Calculated properties

## HfZrCoNi (Amm2, no. 38), +1% biaxial strain in the (001) plane
r²SCAN results
unit-cell parameter a: 4.099 Å
cell length b: 3.248 Å
cell length c: 9.670 Å
density: 9.992 g cm⁻³
mean nearest-neighbour distance: 2.640 Å
d$_{min}$(Zr–first shell): 2.667 Å

## In$_4$Al$_2$P$_3$Sb$_3$ (P3m1, no. 156), +1.6% uniaxial strain along [11-20]
r²SCAN results
unit-cell parameter a: 4.313 Å
cell length c: 21.11 Å
density: 4.693 g cm⁻³
mean nearest-neighbour distance: 2.574 Å
d$_{min}$(Al–first shell): 2.364 Å
largest Al–ligand distance in the first coordination shell: 2.671 Å

## PtNi$_2$Si$_4$ (R$\bar{3}$m, no. 166), at 3 GPa
r²SCAN results
unit-cell parameter a: 3.648 Å
cell length c: 24.32 Å
density: 7.551 g cm⁻³
mean nearest-neighbour distance: 2.326 Å

## InAl2P2As (I-4m2), -3.6% uniaxial strain along [110]
r²SCAN results
unit-cell parameter a: 3.967 Å
cell length c: 17.28 Å
density: 3.737 g cm⁻³
mean nearest-neighbour distance: 2.416 Å
d$_{min}$(Al–first shell): 2.379 Å
largest Al–ligand distance in the first coordination shell: 2.448 Å

## WRh$_3$ (P6$_3$/mmc, no. 194)
r²SCAN results
unit-cell parameter a: 5.465 Å
cell length c: 4.342 Å
density: 14.57 g cm⁻³
mean nearest-neighbour distance: 2.682 Å
experiment: a = 5.453, c = 4.35 Å (MgCd3 type, ordered by annealing at 1200 C, X-ray diffraction)

## K$_2$CdSiTe$_4$ (I$\bar{4}$2m, no. 121)
r²SCAN results
unit-cell parameter a: 8.632 Å
cell length c: 7.234 Å
density: 4.493 g cm⁻³
mean nearest-neighbour distance: 2.847 Å
d$_{min}$(Cd–first shell): 2.872 Å
largest Cd–ligand distance in the first coordination shell: 2.872 Å

## SrAg2PbGe (C2)
r²SCAN results
unit-cell parameter a: 6.332 Å
cell length b: 12.20 Å
cell length c: 4.342 Å
density: 7.931 g cm⁻³
mean nearest-neighbour distance: 2.821 Å
average distance between Pb and its 8 nearest neighbours: 3.021 Å

## silica (C2, no. 5), -0.75% uniaxial strain along [100]
r²SCAN results
unit-cell parameter a: 7.545 Å
cell length b: 11.99 Å
cell length c: 4.914 Å
density: 1.959 g cm⁻³
mean nearest-neighbour distance: 1.612 Å
d$_{min}$(O–first shell): 1.601 Å
experiment: unstrained SiO2 (phase not stated): density = 2.65 g/cm³ (crystalline)